{"compound": "H2InI3Br2", "space_group": "#1", "method": "r2SCAN+D4", "mixing enthalpy with respect to P1 H2InI5 and P1 H2InBr5 [meV per atom]": 7.330}